First-principles data

Task: estimate the PBEsol result for CsSbO2 (No. 15).
Answer: lowest optical phonon at the zone centre (negative if imaginary) 38.21 cm⁻¹, mean lattice thermal conductivity at 300 K 1.147 W/(m K) and mean lattice thermal conductivity at 300 K with a single isotope of each element 1.148 W/(m K)

Q: What does r2SCAN give for K4Cu4SeS3 (Imm2) (+2.4% biaxial strain in the (010) plane)?
A: The lowest optical phonon at the zone centre (negative if imaginary) is 59.41 cm⁻¹.

Q: What does r²SCAN+D4 give for Mg2LiInS4 (No. 121)?
A: The lowest optical phonon at the zone centre (negative if imaginary) is 107.1 cm⁻¹, the mean electronic relative permittivity is 4.167, the long-wavelength refractive index (mean over directions) is 2.041 and the birefringence (extraordinary less ordinary index) is 0.026.

Q: What does r2SCAN give for MgAg2SiSe4 (No. 82)?
A: The lowest optical phonon at the zone centre (negative if imaginary) is 21.63 cm⁻¹ and the lattice thermal conductivity across the c axis at 300 K is 0.582 W/(m K).

Task: estimate the PET-OMat-S+D3(BJ) (machine-learned potential) result for KLi2P (No. 160).
Answer: lowest optical phonon at the zone centre (negative if imaginary) 72.42 cm⁻¹, mean lattice thermal conductivity at 300 K 3.004 W/(m K), lattice thermal conductivity across the c axis at 300 K 3.523 W/(m K), lattice thermal conductivity along the c axis at 300 K 1.964 W/(m K) and mean lattice thermal conductivity at 300 K with a single isotope of each element 3.058 W/(m K)

Task: estimate the r2SCAN result for L12 TaRh3 (No. 221) ([110]–[001] shear strain: +2.25%).
Answer: lowest optical phonon at the zone centre (negative if imaginary) 116.9 cm⁻¹

Q: What does PBEsol give for ordered Mg0.4Zn0.6O (No. 44)?
A: The lowest optical phonon at the zone centre (negative if imaginary) is 82.12 cm⁻¹, the mean electronic relative permittivity is 4.086, the mean lattice thermal conductivity at 300 K is 23.96 W/(m K), the mean lattice thermal conductivity at 300 K with a single isotope of each element is 25.43 W/(m K) and the long-wavelength refractive index (mean over directions) is 2.021.

Q: What does r2SCAN give for Ba3La4Se9 (No. 146)?
A: The lowest optical phonon at the zone centre (negative if imaginary) is 46.68 cm⁻¹, the mean electronic relative permittivity is 5.306, the long-wavelength refractive index (mean over directions) is 2.304 and the birefringence (extraordinary less ordinary index) is 0.084.

Q: What does PBEsol give for ordered Hg0.5Mg0.5S0.25Te0.5Se0.25 (No. 38) (lattice parameters set to Cd2Mg2STe2Se values)?
A: The lowest optical phonon at the zone centre (negative if imaginary) is 18.84 cm⁻¹.

Q: What does MACE-MPA-0 (machine-learned potential) give for InGa2N2As (No. 44) (+1.5% equibiaxial strain in (001)) (remark: doubtful: it relaxed to a cell whose proportions differ from the given one's by over 8%)?
A: The lowest optical phonon at the zone centre (negative if imaginary) is 63.94 cm⁻¹.

Task: estimate the PBEsol result for Zr4Ga3Si5 (No. 8).
Answer: lowest optical phonon at the zone centre (negative if imaginary) 111.7 cm⁻¹

Q: What does r2SCAN give for ordered Mo0.5W0.5SiC2 (No. 156)?
A: The lowest optical phonon at the zone centre (negative if imaginary) is 78.39 cm⁻¹.